Simulation summary

When MnAlSi [Pnma] is calculated with HSE06 + SOC, the S_b (undoped, 900 K) is -419 uV/K and the intrinsic Seebeck coefficient along the c axis at 900 K is -936 uV/K.
We ran r2SCAN + SOC on TiCr3Al2C2 [P3m1] and found that its magnetocrystalline anisotropy coefficient is 0.19 MJ/m³ and its MAE is 0.037 meV per magnetic atom.
When AlBS3 [Cmc21] is calculated with r2SCAN+rVV10 and r2SCAN, the effective mass of the hole polaron is 1.8 m_e.
We ran r2SCAN on Pu2N2Se [P63/mmc] and found that its E_coh is 5.41 eV per atom and its crystal density is 11.06 g cm⁻³.
When holes in K2Zn(H2P2O7)2·2H2O [P-1] is calculated with HSE06 + SOC (remark: The holes are so heavy that they may hop rather than move in bands, which the calculation assumes), the 300 K Seebeck coefficient when doped to 1e+18 carriers per cubic centimeter is 747 uV/K, the 300 K Seebeck coefficient when doped to 1e+19 carriers per cubic centimeter is 549 uV/K, the 300 K Seebeck coefficient when doped to 1e+20 carriers per cubic centimeter is 351 uV/K and the 300 K Seebeck coefficient when doped to 1e+21 carriers per cubic centimeter is 156 uV/K.
We ran r2SCAN with HSE06 band edges on Sn on Bi's site in Bi5O7(NO3) [P21/c] (site 4e at 0.3 0.56 0.41, in equilibrium with the phases into which the crystal would decompose) and found that its formation energy at the VBM for charge state +1 is 0.76 eV.
When the point defect V(S) in Ag2CdSnSeS3 [Cm] (Wyckoff 4b, (x, y, z) = (0.37, 0.26, 0.24)) is calculated with DD-RSH-CAM (remark: further charges may be stable), the charge-state transition level (0/2+) referenced to the VBM is 0.46 eV and the charge-state transition level (0/2+) under the CBM is 1.03 eV.
When CaRh2IrC [P4/mmm] is calculated with r2SCAN, the electric field gradient V_zz at Ir is -16.0 ×10²¹ V/m², the (V_xx − V_yy)/V_zz at the Ir site is 0.00, the absolute value of eQV_zz/h at the iridium nucleus is 315 MHz and the highest-frequency Ir NQR line is 158 MHz.
When YWFe11 [Imm2] is calculated with r2SCAN + SOC, the orbital moment μ_L of Y for spins parallel to the c axis is 0.006 μ_B, the orbital moment μ_L of W for spins parallel to the c axis is 0.059 μ_B, the Y orbital magnetic moment (spin quantization axis along b) is -0.010 μ_B and the W orbital magnetic moment (spin quantization axis along b) is 0.061 μ_B.
We ran r2SCAN+rVV10 with HSE06 band edges on a trigonal CaMg2Sb2(0001)/hexagonal K3Bi(0001) junction (remark: this method missed its lab check) and found that its valence band lineup (CaMg2Sb2 measured from K3Bi) is -0.39 eV.
When interstitial K in K2TeO3 [P-3] (in the growth that favours it most) is calculated with r2SCAN with HSE06 band edges, the formation energy at the VBM for charge state +1 is -1.25 eV.
We ran r2SCAN+rVV10 on tetragonal NbP(001) grown on hexagonal Pd2Ge(10-11) (remark: the work of separation and contact potential missed their lab checks) and found that its W_sep is 2.23 J/m2 and its CPD is 0.02 eV.
We ran r2SCAN+U on Sr3Ni2O5 [Immm] and found that its electron effective mass including polaronic renormalisation is 1.7 m_e.
We ran r2SCAN with HSE06 band edges on the point defect Fe(Ga) in Ga2GeO5 [Cmcm] (remark: further charges may be stable) and found that its charge-state transition level (1-/0) under the CBM is 0.47 eV.
We ran HSE06 + SOC on WMo2Se6 [P3m1] and found that its intrinsic S_aa(600 K) is 187 uV/K, its intrinsic Seebeck coefficient along the c axis at 600 K is -1197 uV/K and its intrinsic Seebeck coefficient along the c axis at 900 K is -744 uV/K.
When F on O's site next to F on O's site in ZrSiO4 [I41/amd] is calculated with r2SCAN, the metastable charge-state transition level (1+/2+) referenced to the VBM is 4.50 eV.